Computed values

| crystal | system | functional | scissile Ru–N bond distance [angstrom] | ruthenium-nitrogen bond order from Mayer analysis for the bond that the reaction breaks | scissile B–Cl bond distance [angstrom] | boron-chlorine bond order from Mayer analysis for the bond that the reaction breaks | r_Ru–Cl (bond formed during the reaction) [angstrom] | Ru-Cl Mayer bond order (bond formed by the reaction) |
|---|---|---|---|---|---|---|---|---|
| the transition state of the gas-phase ligand exchange Ru(Me-amd)2(CO)2 + BCl3 → Ru(Me-amd)Cl(CO)2 + BCl2N(C(CH3)(NCH3))(CH3) | singlet path, step 2 of 2; Me-amd: N,N'-dimethylacetamidinate | ωB97X-D3(BJ) | 2.28 | 0.23 | 3.86 | 0.00 | 2.36 | 0.92 |